{"compound": "bare (111) slab of bixbyite-phase In₂O₃", "system": "Ta atom (in Cl4Ta; bonded to 4 Cl, and to 2 O of the surface) of reacted TaCl5 (split into Cl4Ta (on In and O) and Cl (on In)), coverage 0.56 × 10¹⁴ cm⁻²", "method": "r2SCAN+rVV10", "remark": "other products may be lower", "shortest Ta–Cl bond [angstrom]": 2.30, "max. Ta-Cl bond distance [angstrom]": 2.85, "min. Ta-O bond length (to surface) [angstrom]": 1.77, "largest Ta(adsorbate)–O(surface) bond distance [angstrom]": 2.05, "vertical position with respect to the top non-H surface atom prior to adsorption [angstrom]": 1.5}
{"compound": "β-Si₃N₄(0001) (6.0 OH/nm², 6.0 NH/nm²)", "system": "Ta atom (bonded to 5 Cl, and to O of the surface) of intact adsorbed TaCl5, coverage 0.67 × 10¹⁴ cm⁻²", "method": "r2SCAN+rVV10", "remark": "the surface is metastable, as it has a lower form; a bond of the surface opens", "shortest Ta–Cl bond [angstrom]": 2.30, "max. Ta-Cl bond distance [angstrom]": 2.50, "Ta(adsorbate)-O(surface) bond distance [angstrom]": 2.00, "vertical position with respect to the top non-H surface atom prior to adsorption [angstrom]": 2.0}